Task: estimate the r2SCAN+rVV10 result for TaSe₄ in P4/mcc.
Answer: near-Fermi-level density of states (DOS, window half-width ≈ 0.4 eV) 0.245 states/eV per atom

Q: What does SG4 give for La₆GeP₂Te₃ in P1̄?
A: The near-Fermi-level density of states (DOS, window half-width ≈ 0.4 eV) is 0.389 states/eV per atom.